DFT results

gaseous Cp, name: cyclopentadienyl radical / ωB97M-V//ωB97X-D3(BJ) / cation relaxation energy (E_relaxed − E_neutral geometry): -0.20 eV / anion energy change on optimisation from the neutral molecule's geometry: -0.18 eV
gaseous Ni(CO)2(N2), name: dicarbonyl(dinitrogen)nickel / ωB97M-V//ωB97X-D3(BJ) / cation relaxation energy (E_relaxed − E_neutral geometry): -0.59 eV / anion energy change on optimisation from the neutral molecule's geometry: -0.13 eV
gaseous La(iPrCp), name: (isopropylcyclopentadienyl)lanthanum / ωB97M-V//ωB97X-D3(BJ) (remark: a ground state's spin is unsure; spin-contaminated; not a one-electron transition, so may not be a spectrum's first strong band) / positive-ion energy change on relaxing from the neutral's geometry (ion undergoes rearrangement): -0.20 eV
gaseous c-C4F6, name: hexafluorocyclobutene / ωB97M-V//ωB97X-D3(BJ) / cation relaxation energy (E_relaxed − E_neutral geometry): -0.54 eV
gaseous SnMe3(NHtBu), name: (tert-butylamido)trimethyltin / ωB97M-V//ωB97X-D3(BJ) / cation relaxation energy (E_relaxed − E_neutral geometry): -0.58 eV
gaseous MgBr2, name: magnesium dibromide / ωB97M-V//ωB97X-D3(BJ) / cation relaxation energy (E_relaxed − E_neutral geometry): -0.49 eV / anion energy change on optimisation from the neutral molecule's geometry: -0.54 eV
gaseous GaMe2(PH3), name: dimethyl(phosphine)gallium / ωB97M-V//ωB97X-D3(BJ) / cation relaxation energy (E_relaxed − E_neutral geometry): -0.92 eV / anion energy change on optimisation from the neutral molecule's geometry: -0.51 eV
gaseous La(OH)2, name: dihydroxolanthanum / ωB97M-V//ωB97X-D3(BJ) / cation relaxation energy (E_relaxed − E_neutral geometry): -0.16 eV / anion energy change on optimisation from the neutral molecule's geometry: 0.03 eV
gaseous SnH2(CO), name: carbonyldihydridotin / ωB97M-V//ωB97X-D3(BJ) / cation relaxation energy (E_relaxed − E_neutral geometry): -0.47 eV
gaseous Cu(acac)(CO), name: (acetylacetonato)(carbonyl)copper / ωB97M-V//ωB97X-D3(BJ) / cation relaxation energy (E_relaxed − E_neutral geometry): -0.36 eV
gaseous SiCl3(NSi2H6), name: trichloro(disilylamino)silane / ωB97M-V//ωB97X-D3(BJ) / cation relaxation energy (E_relaxed − E_neutral geometry): -0.62 eV
gaseous Cu(allyl), name: (allyl)copper / ωB97M-V//ωB97X-D3(BJ) / cation relaxation energy (E_relaxed − E_neutral geometry): -0.49 eV / anion energy change on relaxation from the neutral geometry (with rearrangement): -0.03 eV
gaseous SiHEt2, name: diethylhydridosilicon / ωB97M-V//ωB97X-D3(BJ) / cation relaxation energy (E_relaxed − E_neutral geometry): -1.00 eV / anion energy change on optimisation from the neutral molecule's geometry: -0.54 eV
gaseous SiCl4, name: silicon tetrachloride / ωB97M-V//ωB97X-D3(BJ) / cation relaxation energy (E_relaxed − E_neutral geometry): -0.56 eV
gaseous Si(vinyl)Cl3, name: trichloro(vinyl)silane / ωB97M-V//ωB97X-D3(BJ) / cation relaxation energy (E_relaxed − E_neutral geometry): -0.61 eV
gaseous SiF3I, name: trifluoroiodosilane / ωB97M-V//ωB97X-D3(BJ) / cation relaxation energy (E_relaxed − E_neutral geometry): -0.41 eV
gaseous HfEtCl2, name: dichloro(ethyl)hafnium / ωB97M-V//ωB97X-D3(BJ) / positive-ion energy change on relaxing from the neutral's geometry (ion undergoes rearrangement): -0.82 eV / anion energy change on optimisation from the neutral molecule's geometry: -0.04 eV
gaseous Re(O)Me, name: methyloxorhenium / ωB97M-V//ωB97X-D3(BJ) (remark: a ground state's spin is unsure) / cation relaxation energy (E_relaxed − E_neutral geometry): -0.03 eV / anion energy change on optimisation from the neutral molecule's geometry: -0.13 eV
gaseous MoCpCl(CO), name: carbonylchloro(cyclopentadienyl)molybdenum / ωB97M-V//ωB97X-D3(BJ) (remark: a ground state's spin is unsure) / cation relaxation energy (E_relaxed − E_neutral geometry): -0.48 eV
gaseous BF(NH2), name: amidofluoroboron / ωB97M-V//ωB97X-D3(BJ) / cation relaxation energy (E_relaxed − E_neutral geometry): -1.62 eV / anion energy change on optimisation from the neutral molecule's geometry: -0.23 eV
gaseous SbOF3, name: trifluorooxoantimony / ωB97M-V//ωB97X-D3(BJ) / cation relaxation energy (E_relaxed − E_neutral geometry): -0.60 eV / anion energy change on optimisation from the neutral molecule's geometry: -1.08 eV
gaseous BeCl2, name: beryllium dichloride / ωB97M-V//ωB97X-D3(BJ) / cation relaxation energy (E_relaxed − E_neutral geometry): 0.00 eV
gaseous TaCl3(NEtMe), name: trichloro(ethylmethylamido)tantalum / ωB97M-V//ωB97X-D3(BJ) / cation relaxation energy (E_relaxed − E_neutral geometry): -0.54 eV
gaseous GaCl2(NEt2), name: dichloro(diethylamido)gallium / ωB97M-V//ωB97X-D3(BJ) / cation relaxation energy (E_relaxed − E_neutral geometry): -0.45 eV